Computed values

Task: estimate the HSE06 result for a calcium-on-hafnium substitution complexed with a tin-on-hafnium substitution (Ca_{Hf}–Sn_{Hf}) in monoclinic HfO2 [P21/c] (remark: the host may rearrange around Ca_Hf–Sn_Hf(0); the host may rearrange around Ca_Hf(0)).
Answer: binding energy (positive if they attract) (Ca_Hf(0) + Sn_Hf(0) → Ca_Hf–Sn_Hf(0)) 0.32 eV